At the LDA level, a 6-layer stack of WSe2 in AbA BcB CaC AbA CaC BcB stacking (site letters run upward through the stack, cations lowercase and anions uppercase) (remark: not checked against measurements; the LDA lacks long-range dispersion) shows an areal binding energy per interlayer interface of 12.45 meV Å⁻².